At the r2SCAN level, Ni6Fe5V (C2/m) shows a Vzz at the V nucleus of -0.60 ×10²¹ V/m², an asymmetry parameter of the electric field gradient at V of 0.13, a magnitude of the V quadrupole coupling constant of 0.749 MHz and a highest NQR transition frequency for V of 0.160 MHz.